First-principles data

Cs2LiPO4 [Cmc21] was studied in HSE06, where its electronic dielectric constant equals 2.59, its refr. index equals 1.61, its linear birefringence equals 0.018, its below-gap reflectance equals 0.055 and its α_e equals 11.7 Å³ per formula unit. Sn2O(C4O4)·H2O [C2/m] was studied in r²SCAN and r²SCAN+rVV10, where its electronic dielectric constant equals 4.18, its ionic part of the relative permittivity equals 10.7, its refr. index equals 2.05, its linear birefringence equals 0.336, its below-gap reflectance equals 0.118 and its α_e equals 21.1 Å³ per formula unit.